| crystal | symmetry | functional | remark | highest zone-center phonon [cm⁻¹] |
|---|---|---|---|---|
| ordered InP₀.₇₅As₀.₂₅ | R3̄m | GFN1-xTB (tight binding) | without LO-TO splitting | 285 |